DFT results

According to ωB97M-V/SMD//B3LYP-D4, Si(OH)3-SiH2CH3 + HF2⁻ in water, Si-Si bond cleavage (cluster model of C-doped silicon) (3 added explicit waters, c(etchant) = 1 mol/L, associative path instead of the lowest path located) (remark: this method missed its lab check) has a Gibbs energy barrier at 25 °C (largest rise from the reactants or any minimum reached first) of 85.6 kJ/mol.

According to DFT (r2SCAN), a Ga atom (with a share of the trapped electrons; neighbours O at 1.85, 1.87 and 1.92 Å; nearest metal In at 2.67 Å; 1.46 Å from the defect) at an O vacancy holding one H (charge -1; as H on metal; the missing O was bonded to 1 In, 1 Ga and 1 Zn; nearest metals Ga at 1.5 Å, In at 1.8 Å, Zn at 2.3 Å, In at 3.4 Å and Ga at 3.6 Å) in a-InGaZnO (In:Ga:Zn = 1:4:1) (remark: not checked against measurements; a learned potential made the glass; metals trap two of the electrons, and in HSE06 such forms are almost never as stable as charge +1; without the cell's charged background, about 0.2 eV higher per unit of positive charge; with the core hole its sign may differ) has an initial-state Ga 1s binding-energy shift (relative to its element's mean in the defect-free film) of -0.30 eV and an initial-state Ga 1s binding-energy shift (relative to the same atom without the defect) of 0.23 eV.

At the LC-ωPBE level, Si_2O≡Si dangling bond near the Si(001)/HfO2 interface (0.6 Å into the Si from interface 2, the lower (001) face of Si against HfO2, total charge 0, reaction: among the atoms of Si• + HF, a step that breaks Hf-F and O-Hf and forms Si-F) (remark: one path at one site in one model; a more direct path may be much lower; not checked against measurements) shows an energy of the transition state relative to the neutral dangling bond alone and HF in the gas of 0.07 eV.

At the RPBE//rev-vdW-DF2 level, the decomposition of AlI3* to AlI2* + I* over Al/Co-terminated CoAl(110) in the presence of preadsorbed atomic chlorine (6.6 atoms/nm²) (A = 0.91 nm²) (remark: the layer rearranges into a higher form than its reference, and a lower one may exist; the saddle has no imaginary mode on a rigid slab; the reactant is unbound in this method, so this means little) shows an activation barrier from the adsorbed reactant of 0.80 eV.